Computed values

* Ge2ZrTiO6 [P4/mmm]: DFT-PBE lattice parameter a 4.026 Å, c lattice constant 7.966 Å, theoretical density 4.891 g/cm³, average nearest-neighbor distance ⟨dNN⟩ 2.115 Å, smallest first-neighbour distance of germanium 2.711 Å, d_max from Ge to its first coordination shell 2.958 Å
* AgInCuSn [Pm], under an applied pressure of 1.5 GPa: DFT-PBE calculated band-gap energy 0.00 eV